HSE06 gives the Sn_Al defect in V3Al [Pm-3n, No. 223] (substitution level 1/8) an electronic DOS in a window of about ±0.4 eV centered on the Fermi energy of 0.972 states/eV per atom. r2SCAN+SOC gives the neutral V_As defect in Ti6ZnAs2 [P31m, No. 157] (54-atom host supercell) an electronic DOS in a window of about ±0.4 eV centered on the Fermi energy of 0.798 states/eV per atom. PBEsol predicts that Bi substituting for Sc (4-fold site) in Sc5Co2Te [Fmmm] (1 in 20) has an electronic DOS in a window of about ±0.4 eV centered on the Fermi energy of 0.995 states/eV per atom. HSE06 gives the Cd_Zn defect in MgYAu2Zn2 [P-3m1, No. 164] (substitution level 1/12) an electronic DOS in a window of about ±0.4 eV centered on the Fermi energy of 0.370 states/eV per atom.